Simulation summary

YNiCl (space group R-3m, rhombohedral) | r2SCAN+rVV10 | net magnetization 0.00 μ_B/atom
ScMo3B8 (space group Fmmm, orthorhombic) | r2SCAN | net magnetization 0.00 μ_B/atom
CuAlBr4 (space group Pna2_1, orthorhombic) | r2SCAN+rVV10 | net magnetization 0.00 μ_B/atom
InAlO3 (space group Pna2_1, orthorhombic) | r2SCAN | net magnetization 0.00 μ_B/atom
La7Cu8RhO16 (space group P2/m, monoclinic) | r2SCANh | net magnetization 0.00 μ_B/atom
Be2GaGeSiN5 (space group C2, monoclinic) | r2SCAN | net magnetization 0.00 μ_B/atom
Tl2Cd5Te8 (space group I-4m2, tetragonal) | r2SCAN+rVV10 | net magnetization 0.00 μ_B/atom
Zn4VS5 (space group P1, triclinic) | r2SCAN | net magnetization 0.00 μ_B/atom
Cu2Ge2WSe4S4 (space group P-42m, tetragonal) | r2SCAN | net magnetization 0.00 μ_B/atom
NaGeSi12C12H9 (space group P1) | HSEsol | net magnetization 0.00 μ_B/atom
CoRuAu (space group P3m1, trigonal) | r2SCAN (remark: the magnetic order is undecided) | net magnetization 0.62 μ_B/atom
Ca4Al6O13 (space group I-43m, cubic) | HSE06 | net magnetization 0.00 μ_B/atom
half-Heusler ZrPtPb | r2SCAN+rVV10 | net magnetization 0.00 μ_B/atom
CdSn4Te5 (space group I4/m) | r2SCAN+rVV10 | net magnetization 0.00 μ_B/atom
NaSr2Y2Ge2O8(AsO4) (space group I4_1/acd, tetragonal) | HSE06 | net magnetization 0.00 μ_B/atom
Fe4B6O13 (space group I-42m, tetragonal) | r2SCAN+U+rVV10 | net magnetization 0.00 μ_B/atom
LiCu3Ti2O6 (space group C2/m, monoclinic) | HSE06 | net magnetization 0.00 μ_B/atom
VO2 (space group Cmcm, orthorhombic) | r2SCAN+U | net magnetization 0.00 μ_B/atom
Bi10MnTe7 (space group C2/m, monoclinic) | r2SCAN+rVV10 | net magnetization 0.00 μ_B/atom
ZrTa2Ga2C2 (space group P6_3/mmc, hexagonal) | r2SCAN | net magnetization 0.00 μ_B/atom
Ti4Cd4B7 (space group P-3m1, trigonal) | r2SCAN | net magnetization 0.00 μ_B/atom
3R beta-CuSCN (space group R3m, rhombohedral) | r2SCAN | net magnetization 0.00 μ_B/atom
MgTiN2 (space group Fdd2, orthorhombic) | r2SCAN | net magnetization 0.00 μ_B/atom
Y11Hf16N28 (space group R-3m, rhombohedral) | r2SCAN | net magnetization 0.00 μ_B/atom
CsGdO2 (space group R-3m, rhombohedral) | HSE06 | net magnetization 0.00 μ_B/atom
YPt5Al (space group P4/mmm, tetragonal) | r2SCAN | net magnetization 0.00 μ_B/atom
GaS (space group Pnnm, orthorhombic) | r2SCAN | net magnetization 0.00 μ_B/atom
Er8AgAl7O24 (space group P-1, triclinic) | r2SCAN0 (remark: 4f moments left out; the magnetic order is undecided) | net magnetization 0.05 μ_B/atom
AgCu2TaTe2Se2 (space group Cmm2, orthorhombic) | r2SCAN | net magnetization 0.00 μ_B/atom
K2Mg3Cl8 (space group R-3m, rhombohedral) | r2SCAN+rVV10 | net magnetization 0.00 μ_B/atom
BeV2O6 (space group C2/c, monoclinic) | r2SCAN+U (remark: the magnetic order is undecided) | net magnetization 0.00 μ_B/atom
AgBi11Ta4O28 (space group P1, triclinic) | HSE06 | net magnetization 0.00 μ_B/atom